First-principles data

Q: What does HSE06 hybrid DFT give for a Zr$_{2}$Ni$_{4}$InGa(11$\bar{2}$0) slab (P$\bar{3}$m1, trigonal) (10.4 Å thick layer)?
A: The work function Φ is 4.27 eV.

Task: estimate the r2SCAN meta-GGA result for AuCu$_{2}$Zn (F222, orthorhombic).
Answer: mean atomic volume 13.5 Å3/atom

Task: estimate the PBEsol+DMFT result for a Co$_{2}$Fe(101) slab (I4/mcm, tetragonal) (3.4 Å thick layer).
Answer: max. long-lived d moment (PM state) 2.742 μB and max. d-shell μ$_{inst}$ 2.894 μB

Q: What does r2SCAN meta-GGA give for Nb$_{Zr}$ in ZrPd$_{6}$In (P4/mmm, tetragonal) (site fraction 1/4)?
A: The lattice constant a is 4.000 angstrom, the length of lattice vector c is 7.974 angstrom, the mean dopant–neighbour distance over the 12 closest atoms is 2.779 angstrom and the per-atom volume change ΔV/V$_{0}$ is -0.693 %.

Task: estimate the DFT (PBEsol) result for CdSn$_{5}$Te$_{5}$S (Cm, monoclinic).
Answer: mean atomic volume 29.6 Å3/atom

Task: estimate the DFT-LDA result for RbMgCrF$_{6}$ (P312, trigonal).
Answer: computed energy gap between occupied and unoccupied states 2.143 eV

Q: What does PET-OMAD-S (machine-learned potential) give for a TiTaMo$_{2}$(110) slab (Cmcm, orthorhombic) (10.3 Å thick layer)?
A: The γ$_{surf}$ is 2.90 J/m².

Task: estimate the HISS result for a HfZr$_{4}$C$_{5}$(110) slab (I4/mmm, tetragonal) (9.3 Å thick layer) (remark: doubtful: it includes the strain energy of another functional's geometry).
Answer: γ$_{surf}$ 1.84 J/m²

Q: What does DFT (PBEsol) give for CdZn2SeTe2 (I-4m2)?
A: The K$_{0}$ is 51 GPa.

Q: What does WC give for CaSrZnBi2 (Cmc21)?
A: The computed bandgap is 0.00 eV.

Task: estimate the r2SCAN meta-GGA result for La4SnPbGe4 (P4/m).
Answer: formation energy -0.87 eV/atom

Q: What does r2SCAN meta-GGA give for Ag substituting for Ir in Zr3IrRhAuZn3 (P3) (1 in 6)?
A: The lattice constant a is 7.284 angstrom, the length of lattice vector c is 3.398 angstrom, the mean dopant–neighbour distance over the 9 closest atoms is 2.817 angstrom and the per-atom volume change ΔV/V$_{0}$ is 0.442 %.